When Mg 2-mer on clean Si(100) reconstructed p(2×2) with buckled dimers (lowest-energy geometry found, no chemical reaction with the support) is calculated with rev-vdW-DF2 (remark: the same calculation in r2SCAN+rVV10 missed its lab check; may include a change of the surface itself; a cluster fell apart in this method), the energy released per atom when isolated adatoms aggregate into the cluster (positive if exothermic) is -0.14 eV and the ΔE for detaching one adatom to infinite separation on the surface is -0.27 eV.